Simulation summary

1. Ba2YGaTe5 (space group Cmc2_1): r2SCAN+rVV10 calculated density 5.58 g cm⁻³, decomposition energy ΔE_d (compound minus competing phases) 0 meV per atom, cohesive energy E_c 4.26 eV per atom
2. SrCaGa4O8 (space group Imm2): r2SCAN calculated density 4.70 g cm⁻³, decomposition energy ΔE_d (compound minus competing phases) 12 meV per atom, cohesive energy E_c 5.16 eV per atom
3. AuTl2Bi (space group Cmcm): r2SCAN+rVV10 calculated density 11.74 g cm⁻³, decomposition energy ΔE_d (compound minus competing phases) 23 meV per atom, cohesive energy E_c 2.78 eV per atom, Fermi-level density of states 0.37 per eV per atom
4. CaCr2O6 (space group C2/m): r2SCAN+U calculated density 3.79 g cm⁻³, decomposition energy ΔE_d (compound minus competing phases) 191 meV per atom
5. AgGe3Te4 (space group Pm): r2SCAN calculated density 6.55 g cm⁻³, decomposition energy ΔE_d (compound minus competing phases) 50 meV per atom, cohesive energy E_c 2.97 eV per atom, Fermi-level density of states 0.36 per eV per atom
6. C-type Nd2O3: r2SCANh calculated density 6.49 g cm⁻³ [observed: density 6.29 g/cm³ (C, phase obtained by shock compression)]
7. Ga4SbAs3 (space group P-43m): r2SCAN+rVV10 calculated density 5.42 g cm⁻³, decomposition energy ΔE_d (compound minus competing phases) 29 meV per atom, cohesive energy E_c 3.37 eV per atom
8. BaCu9Ge4 (space group I4/mcm): r2SCAN calculated density 8.08 g cm⁻³, decomposition energy ΔE_d (compound minus competing phases) -11 meV per atom, cohesive energy E_c 3.92 eV per atom, Fermi-level density of states 0.18 per eV per atom
9. AgInGeSe4 (space group I-4): r2SCAN+rVV10 calculated density 5.59 g cm⁻³, decomposition energy ΔE_d (compound minus competing phases) -16 meV per atom, cohesive energy E_c 3.39 eV per atom
10. Na2HgGeTe4 (space group I-42m): r2SCAN calculated density 5.66 g cm⁻³, decomposition energy ΔE_d (compound minus competing phases) 38 meV per atom, cohesive energy E_c 2.46 eV per atom
11. NaCo2(SeO4)2(OH)·H2O (space group Cm): r2SCAN+U calculated density 3.94 g cm⁻³, decomposition energy ΔE_d (compound minus competing phases) -8 meV per atom
12. AgInS2 (space group P-4m2): r2SCAN+rVV10 calculated density 4.92 g cm⁻³, cohesive energy E_c 3.54 eV per atom [observed: AgInS2 (chalcopyrite, I-42d): density 5 g/cm³ (X-ray)]
13. Mg2Co5B4 (space group Fmmm): r2SCAN calculated density 5.74 g cm⁻³, decomposition energy ΔE_d (compound minus competing phases) 33 meV per atom, cohesive energy E_c 4.90 eV per atom, Fermi-level density of states 0.23 per eV per atom
14. Ruddlesden–Popper Na2Gd2Ti3O10: r2SCAN calculated density 5.40 g cm⁻³, decomposition energy ΔE_d (compound minus competing phases) 77 meV per atom, cohesive energy E_c 6.31 eV per atom
15. LiLa2Ni4Ge3 (space group P4mm): r2SCAN calculated density 7.04 g cm⁻³, decomposition energy ΔE_d (compound minus competing phases) 94 meV per atom, cohesive energy E_c 4.47 eV per atom, Fermi-level density of states 0.69 per eV per atom
16. LuWO4 (space group P2/c): r2SCAN+U calculated density 9.93 g cm⁻³, decomposition energy ΔE_d (compound minus competing phases) 9 meV per atom
17. Ti2Bi (space group I4/mmm): r2SCAN calculated density 7.83 g cm⁻³, decomposition energy ΔE_d (compound minus competing phases) -29 meV per atom, cohesive energy E_c 4.13 eV per atom, Fermi-level density of states 0.49 per eV per atom
18. half-Heusler MgPtSb: PBEsol calculated density 9.16 g cm⁻³, decomposition energy ΔE_d (compound minus competing phases) -90 meV per atom, Fermi-level density of states 0.42 per eV per atom
19. MoFe2B4 (space group Immm): r2SCAN calculated density 7.11 g cm⁻³, decomposition energy ΔE_d (compound minus competing phases) 30 meV per atom, cohesive energy E_c 5.99 eV per atom, Fermi-level density of states 0.31 per eV per atom
20. Ba4Nb14O23 (space group Cmmm): r2SCAN calculated density 6.83 g cm⁻³, decomposition energy ΔE_d (compound minus competing phases) -2 meV per atom, cohesive energy E_c 6.74 eV per atom, Fermi-level density of states 0.24 per eV per atom
21. Tl2Te3 (space group C2/c): r2SCAN calculated density 7.56 g cm⁻³, decomposition energy ΔE_d (compound minus competing phases) -6 meV per atom, cohesive energy E_c 2.43 eV per atom [observed: Tl2Te3 (monoclinic, Cc): density 7.988 g/cm³ (X-ray density, X-ray diffraction)]
22. La3Pd7Ge4 (space group Immm): r2SCAN calculated density 8.96 g cm⁻³, decomposition energy ΔE_d (compound minus competing phases) 73 meV per atom, cohesive energy E_c 4.81 eV per atom, Fermi-level density of states 0.70 per eV per atom
23. Sb3AsS6 (space group Pmc21): r2SCAN+rVV10 calculated density 4.38 g cm⁻³, decomposition energy ΔE_d (compound minus competing phases) 20 meV per atom, cohesive energy E_c 3.25 eV per atom
24. Al2CS (space group P-3m1): r2SCAN+rVV10 calculated density 2.64 g cm⁻³, decomposition energy ΔE_d (compound minus competing phases) -27 meV per atom, cohesive energy E_c 5.30 eV per atom
25. Ti3Zn2Al2 (space group I4/mmm): r2SCAN calculated density 5.00 g cm⁻³, decomposition energy ΔE_d (compound minus competing phases) 23 meV per atom, cohesive energy E_c 3.81 eV per atom, Fermi-level density of states 0.42 per eV per atom
26. BeP2 (space group C2/c): r2SCAN+rVV10 calculated density 2.50 g cm⁻³, decomposition energy ΔE_d (compound minus competing phases) -214 meV per atom, cohesive energy E_c 4.07 eV per atom [observed: BeP2 (phase not stated): density 2.49 g/cm³]
27. MgC4N2H4Cl2 (space group Cmmm): r2SCAN calculated density 1.82 g cm⁻³, decomposition energy ΔE_d (compound minus competing phases) 188 meV per atom, cohesive energy E_c 4.63 eV per atom
28. TiNi6Ga (space group P4/mmm): PBEsol calculated density 8.78 g cm⁻³, decomposition energy ΔE_d (compound minus competing phases) -6 meV per atom, Fermi-level density of states 0.75 per eV per atom
29. CaMg2Sb2 (space group P-3m1): r2SCAN calculated density 3.87 g cm⁻³, decomposition energy ΔE_d (compound minus competing phases) -97 meV per atom [observed: density 3.95 g/cm³ (Al2CaSi2 type, direct density measurement)]
30. Mg2Al2Se5 (space group P-3m1): vdW-DF3-opt2 calculated density 3.94 g cm⁻³, decomposition energy ΔE_d (compound minus competing phases) 21 meV per atom
31. NaCl-type ThAs: r2SCAN calculated density 9.39 g cm⁻³, decomposition energy ΔE_d (compound minus competing phases) -233 meV per atom, cohesive energy E_c 6.00 eV per atom, Fermi-level density of states 0.65 per eV per atom
32. rock salt SnAs (space group Fm-3m): PBEsol calculated density 6.90 g cm⁻³, decomposition energy ΔE_d (compound minus competing phases) -7 meV per atom, Fermi-level density of states 0.31 per eV per atom